Crystal, Space group, System, Theory, Remark, Ionization potential [eV], observed
CdZnS2, P3m1, "(11-20) surface, 4.0 Å film", HSE06@PBE, -, 7.06, -
(010) ordered Hf0.5Ti0.5O2 surface, P21212, 7.6 Å film, DFT-PBEsol, -, 6.53, -
ordered In0.75Ga0.25Se, Cm, "sheet, 2 layers", PBE+D3(BJ), doubtful, 5.49, -
Bi2Te2S, -, sheet, PBE0@PBE, -, 6.43, -
CsGaS2-mC16, C2/c, "(001) surface, 8.3 Å film", PBE+D3(BJ), -, 5.21, -
(11-20) AlBN2 surface, R3m, 8.5 Å film, HSE06@PBE, -, 5.96, -
(0001) K3P surface, P63/mmc, 19.4 Å film, RPBE, -, 1.97, -
Ge4H, -, "sheet, with F for the outermost H", DFT-PBE, -, 6.96, -
(100) ordered InSe0.5S0.5 surface, Pmn21, 8.1 Å film, RPBE, -, 5.33, -
YTaO4, P2/c, "(010) surface, 5.4 Å film", PBE0@PBE, -, 9.26, -
(100) ZnMg5O6 surface, C2/m, 9.0 Å film, DFT-PBE, -, 4.44, -
In2NP, P3m1, "(11-20) surface, 7.8 Å film", DFT-HSE06, -, 5.63, -
ordered MoS0.5Se1.5, P2/m, "sheet, 2 layers", PBE+D3(BJ), -, 5.40, -
(010) Al2Ga2InAs5 surface, Imm2, 8.1 Å film, TPSS, -, 5.06, -
GaN, -, "(110) film, about 8 Å thick", WC, -, 5.80, -
(11-20) Al2GaP3 surface, P3m1, 7.7 Å film, DFT-PBEsol, -, 5.64, -
4H-ZnSe, P63mc, "(10-10) surface, 3.4 Å film", DFT (LDA), -, 6.03, ZnSe (F-43m): ionisation energy = 6.7 eV (approximate value)
ordered W0.5Mo0.5Se2, Pmma, "sheet, 2 layers", rVV10, -, 5.19, -
SnSSe, Imma, "(110) surface, 5.3 Å film", LAK, -, 5.98, -
(11-20) InBAs2 surface, R3m, 3.8 Å film, DFT (LDA), -, 5.41, -
(001) IrNa4O4 surface, I4/m, 7.1 Å film, DFT-PBE, -, 3.63, -
(11-20) AlScMgO4 surface, R3m, 6.5 Å film, DFT-PBEsol, -, 5.85, -
(11-20) SnPbTe3 surface, R3m, 4.3 Å film, DFT-PBE, -, 4.83, -
(0001) t-Te surface, -, 11.9 Å film, DFT-PBEsol, -, 5.22, Te (P3121): ionisation energy = 4.9 eV (photoemission threshold)